DFT-r2SCAN predicts that the (10-11) surface of TmSiO (P63mc) (remark: may be polar) has a surface formation energy of 1.2 J/m^2.
r2SCAN+rVV10 gives NdOF (P-62m) a density of 7.34 g cm⁻³ and an energy relative to the most stable decomposition products of 134 meV/atom. As measured, NdOF (phase not stated) has a density of 6.69 g/cm³.
DFT-r2SCAN predicts that hexagonal Ca$_4$CdSi$_7$ (calcium cadmium silicide) (P-6m2, hexagonal) has a net magnetic moment μ of 0.0 Bohr magnetons per atom.
r2SCAN+U predicts that orthorhombic CdMnO$_3$ (cadmium manganese oxide) (Pnma, orthorhombic) has a density of 6.94 g cm⁻³ and an energy relative to the most stable decomposition products of 83 meV/atom.
r2SCAN+rVV10 gives orthorhombic SnGeO$_4$ (Cmmm, orthorhombic) a heat of formation of -1.9 eV atom⁻¹.
DFT-r2SCAN predicts that tetragonal TiZnCu2Te4(100) surface (P-42m, #111) has a VBM depth below vacuum of 4.9 eV.
HSE06 with spin-orbit coupling where it matters, averaged at 300 K, over all directions predicts that triclinic Hg$_3$V$_2$O$_6$ (mercury vanadium oxide) (P-1, triclinic) has a ⟨m$_h$*⟩ (HSE06) of 0.44 m_0.
DFT-r2SCAN predicts that cubic Bi$_{13}$O$_{20}$ (bismuth oxide) (I23, cubic) has a density of 9.17 g cm⁻³, an energy relative to the most stable decomposition products of 24 meV/atom and an energy of cohesion of 3.87 eV atom⁻¹.